crystal	space group	case	method	remark	surface energy [J/m²]	experiment
rock-salt AlN (001) surface	-	film 14.2 angstroms in thickness	r2SCAN+rVV10	-	1.82	-
fcc Au (111) surface	-	film 7.1 angstroms in thickness	WC	doubtful: it includes the strain energy of another functional's geometry	1.01	Au (Fm-3m): mean surface energy = 1.37 J/m²
Ag₃CuSn₂ (010) surface	Immm	film 8.4 angstroms in thickness	DFT (r2SCAN)	doubtful: it includes the strain energy of another functional's geometry	0.78	-
chalcopyrite CuGaSe₂ (110) surface	-	film 4.0 angstroms in thickness	PBE+D3	-	0.51	-
LuAl₃ (101̄0) surface	P6₃/mmc	film 10.5 angstroms in thickness	PET-OMat-S (machine-learned potential)	-	1.08	-
MoMn	Cmmm	(010) surface, 16.9 Å film	WC	doubtful: it includes the strain energy of another functional's geometry	3.02	-
LiBGeO₄ (100) surface	I4̄	film 11.4 angstroms in thickness	DFT (LDA)	doubtful: it includes the strain energy of another functional's geometry	1.54	-
α-PbO2-type SnO₂ (100) surface	Pbcn	film 9.6 angstroms in thickness	DFT-PBE	-	1.47	-
LaNiSi (100) surface	I4₁md	film 8.4 angstroms in thickness	DFT-PBE	-	1.26	-
NaLuO2	I41/amd	(001) surface, 5.0 Å film	DFT-PBE	-	0.87	-
rhombohedral In₂O₃ (0001) surface	-	film 12.1 angstroms in thickness	revPBE	doubtful: it includes the strain energy of another functional's geometry	0.99	-
Ga2PAs	R3m	(11-20) surface, 7.8 Å film	DFT (r2SCAN)	doubtful: it includes the strain energy of another functional's geometry	0.77	-